First-principles data

According to GGA-PBE, GeSi7C8 (P3m1, trigonal) has an electron effective mass m* of 0.35 m_e. At the LDA level, GeBi4Te7 (P-3m1, trigonal) (+3% biaxial strain in the (0001) plane) (remark: doubtful: the gap is so narrow that the bands may be inverted) shows an electron effective mass m* of 0.11 m_e. As measured, GeBi4Te7 (P-3m1) has an electron mass of 0.27 m_e (conductivity mass, strongly degenerate n-type, reflectivity). At the GGA-PBEsol level, Sn3TiS8 (R-3m, rhombohedral) (on the lattice of ZrSn3S8) shows an electron effective mass m* of 0.60 m_e. At the SCAN level, Bi2PbHfO6 (Pmm2) shows an electron effective mass m* of 0.58 m_e. According to GGA-PBEsol, ZrTiO4 (P4/nbm) has an electron effective mass m* of 3.05 m_e. According to LDA, NbTa3O10 (Pm, monoclinic) has an electron effective mass m* of 0.70 m_e. According to GGA-PBE, InB2AlP4 (Amm2, orthorhombic) (+2% uniaxial strain along [001]) has an electron effective mass m* of 0.52 m_e. At the GGA-PBE level, Ti2ZrPb3O9 (Pm, monoclinic) (-1% uniaxial strain along [010]) (remark: doubtful) shows an electron effective mass m* of 0.96 m_e. At the GGA-PBEsol level, Mn2SSe (C222, orthorhombic) shows an electron effective mass m* of 1.14 m_e. At the GGA-PBE level, BaSr2P2O8 (R-3m) (+1.5% biaxial strain in the (0001) plane) shows an electron effective mass m* of 0.43 m_e. According to LDA, GeSi3O8 (C2/m) (+0.75% biaxial strain in the (100) plane) has an electron effective mass m* of 0.49 m_e. According to optB88-vdW, GeSn3S5Se3 (Pm, monoclinic) (+1.6% biaxial strain in the (001) plane) has an electron effective mass m* of 0.14 m_e.